Simulation summary

MACE-MPA-0 (machine-learned potential) run on Ag6InSn (#123), In_Sn^0, 32-atom supercell, elemental reference states finished: E_form = -0.15 eV
DFT (LDA) run on ordered AlSe0.5S0.5 (#186), 2D slab, number of layers: 1 finished: formation energy = -0.82 eV/atom